First-principles data

With r2SCAN, we obtain for V2Zr2C3N in R-3m, #166 a near-Fermi-level density of states (DOS, window half-width ≈ 0.2 eV) of 0.360 states/eV per atom, an arithmetic mean of the Voigt and Reuss shear moduli of 167.1 GPa, a VRH Young's modulus of 414.2 GPa, a c11 of 466.9 GPa, a c12 of 122.3 GPa and a c13 of 189.3 GPa. Calculations on In5Sb3As2 in C2, #5 with r2SCAN yield a mass density of 5.583 g/cm3, a mean nearest-neighbor separation of 2.709 angstrom, a lattice parameter a of 14.23 angstrom, a b lattice parameter of 6.381 angstrom, a cell parameter along the c axis of 10.07 angstrom and a β (conventional cell) of 134.9 degrees. With r2SCAN, we obtain for SbS in P63/mmc, #194 a B_0 of 69 GPa. With HSE06, we obtain for Sb2NaTe4 in P3m1, #156 a near-Fermi-level density of states (DOS, window half-width ≈ 0.2 eV) of 0.350 states/eV per atom. With r2SCAN, we obtain for Ba2YFe3O8 in P4/mmm an atomic volume of 13.0 A^3/atom. Calculations on B2 PdAl in Pm-3m (+1% uniaxial strain along [111], other dimensions held) with rMS-RPBEl yield a near-Fermi-level density of states (DOS, window half-width ≈ 0.2 eV) of 0.314 states/eV per atom, a mean carrier speed at the Fermi energy of 10.54 10⁵ m/s, an E_strain of 1.200 meV per atom and a uniaxial stress σ (positive in tension) of 2.763 GPa. With MS-B86bl, we obtain for BiPdEr in F-43m, #216 a computed bandgap of 0.00 eV. Calculations on PtFeSe4 in P21/c, #14 with r2SCAN (remark: doubtful) yield a ΔE_f of -0.20 eV/atom. With HSE06, we obtain for Co5PtCu in I4mm (remark: doubtful: the cell isn't fully relaxed) a net magnetic moment μ of 1.46 μB per atom. With rVV10, we obtain for Sn4H8N2S2 in C2/c, #15 ((001) in-plane biaxial strain of +1%) an atomic volume of 16.6 A^3/atom. With PBEsol, we obtain for Ga4AlAs2Sb3 in Imm2 (-1% biaxial strain in the (100) plane) a computed bandgap of 0.16 eV. Calculations on Ti3SiB in Cmcm, #63 (at p = 2 GPa) with r2SCAN yield an atomic volume of 14.0 A^3/atom.